Calculated properties

When MgPbSn2Te4 (space group P2/m) is calculated with AK13 (remark: doubtful), the CBM effective mass is 0.26 mₑ.
When SrZrSeO6 (space group P312) is calculated with r2SCAN meta-GGA, the CBM effective mass is 0.60 mₑ.
We ran DFT (PBEsol) on orthorhombic Al$_{6}$P$_{2}$As$_{3}$Sb (space group No. 25) (remark: doubtful) and found that its CBM effective mass is 0.31 mₑ.
We ran mBEEF on trigonal MoZnInF$_{6}$ (space group No. 149) and found that its CBM effective mass is 1.00 mₑ.
We ran r2SCAN meta-GGA on monoclinic Au$_{2}$CdGeSeSTe$_{2}$ (space group No. 8) (remark: doubtful: the gap is so narrow that the bands may be inverted) and found that its CBM effective mass is 0.28 mₑ.
We ran DFT (PBEsol) on trigonal CaZn$_{2}$As$_{2}$ (space group No. 164) (biaxially strained by -1% in the (0001) plane) (remark: doubtful) and found that its CBM effective mass is 0.21 mₑ.
We ran r2SCAN meta-GGA on orthorhombic Fr$_{2}$S$_{3}$ (space group No. 36) and found that its CBM effective mass is 0.67 mₑ.
We ran DFT (PBEsol) on K2Ag2TiS4 (space group C222) and found that its CBM effective mass is 0.76 mₑ.
When tetragonal indium orthophosphate (space group No. 141) is calculated with TASK, the CBM effective mass is 0.41 mₑ.
When monoclinic Cs$_{2}$Li$_{3}$I$_{5}$ (space group No. 12) is calculated with WC, the CBM effective mass is 0.31 mₑ.
We ran MN12-L on cubic MgZnGa$_{4}$O$_{8}$ (space group No. 216) and found that its CBM effective mass is 0.27 mₑ.
We ran DFT-LDA on tetragonal NaLi$_{2}$GaI$_{4}$ (space group No. 139) and found that its CBM effective mass is 0.23 mₑ.
We ran DFT (PBEsol) on orthorhombic In$_{5}$P$_{4}$As (space group No. 44) and found that its CBM effective mass is 0.03 mₑ.
When CdPb₃SSeTe₂ (space group Cm, #8) is calculated with DFT (PBEsol), the CBM effective mass is 0.20 mₑ.
We ran DFT (PBEsol) on orthorhombic Al$_{3}$AsSb$_{2}$ (space group No. 25) and found that its CBM effective mass is 0.15 mₑ.
When cubic barium fluorogermanate (space group No. 225) is calculated with DFT (PBEsol), the CBM effective mass is 0.67 mₑ.
When trigonal Sc$_{2}$InAl$_{3}$N$_{6}$ (space group No. 164) is calculated with r2SCAN meta-GGA, the CBM effective mass is 0.51 mₑ.
When monoclinic TlSeO$_{3}$F (space group No. 11) is calculated with N12, the CBM effective mass is 0.64 mₑ.
When Cu3AgSi2Se6 (space group P1) is calculated with r2SCAN meta-GGA, the CBM effective mass is 0.13 mₑ.
When monoclinic Mg$_{5}$S$_{2}$SeTe$_{2}$ (space group No. 8) is calculated with r2SCAN meta-GGA, the CBM effective mass is 0.23 mₑ.
When orthorhombic Li$_{2}$SiSSe$_{2}$ (space group No. 44) is calculated with r2SCAN meta-GGA, the CBM effective mass is 0.44 mₑ.
We ran r²SCAN+D3(BJ) on AuSeCl (space group P-1) and found that its CBM effective mass is 0.30 mₑ.
We ran r²SCAN+rVV10 on wolframite-type gallium orthoniobate and found that its CBM effective mass is 1.07 mₑ.
When Ca2WO5 (space group C2) is calculated with r2SCAN meta-GGA (remark: doubtful: two programs disagree under PBEsol), the CBM effective mass is 3.07 mₑ.